compound & space group & system & functional & magnetic moment per atom [μB per atom] \\
\hline
LuCoPO & P4/nmm & -1.5% biaxial strain parallel to (001) & DFT-LDA & 0.1 \\